DFT results

Crystal  Symmetry  System  Functional  Surface energy [J/m²]
TaSi2(001)  I4/mmm, no. 139  film 8.2 angstroms in thickness  PBE  1.90